Task: estimate the DD-PBE0 on HSE06 geometries result for F on O's site next to Zr on Hf's site in monoclinic HfO2 (space group P21/c) (charge 0, spin 1/2, on the O site with 3 Hf at a mean 2.08 Å, about C1 symmetry, nucleus: Hf with 7 O at 2.05 to 2.25 Å, 3.36 Å from the atom with the most spin) (remark: hardly checked against measurements for such a metal; the isotropic part lacks core polarization).
Answer: ¹⁷⁷Hf Fermi contact hyperfine interaction 16.7 MHz and ¹⁷⁷Hf dipolar HFC A_dip (A∥ = A_iso + 2A_dip) -0.44 MHz

Task: estimate the PBEsol on HSE06 geometries result for a La atom occupying a Zr lattice site neighboring a Ta atom occupying a Hf lattice site (La(Zr)–Ta(Hf)) in ordered Hf₀.₅Zr₀.₅O₂ (space group Pc, No. 7) (polar orthorhombic phase, Hf and Zr in alternate (001) planes, charge -1, spin 1/2, about C1 symmetry, nucleus: Hf with 7 O at 2.05 to 2.26 Å, 3.83 Å from the atom with the most spin) (remark: hardly checked against measurements for such a metal; the isotropic part lacks core polarization).
Answer: ¹⁷⁷Hf Fermi contact hyperfine interaction 3.44 MHz and ¹⁷⁷Hf dipolar HFC A_dip (A∥ = A_iso + 2A_dip) 0.51 MHz